Simulation summary

crystal, case, method, remark, direct multiphonon capture cross-section at 450 K (hole capture at charge -1) [cm²], direct multiphonon capture coefficient at 300 K (hole capture at charge -1) [cm³/s], activation energy of the capture cross-section near 300 K (hole capture at charge -1) [eV]
Si, "Ga_Si–Au_Si complex, spin state with total moment 2 μB for defect charge 0 and 1 μB for defect charge -1", HSE06 + one-dimensional multiphonon theory, "the spin is unsure; from an extrapolated curve; other routes probably dominate; such values missed their lab check badly, and real capture can be far faster", 2.6e-19, 4.3e-14, 0.31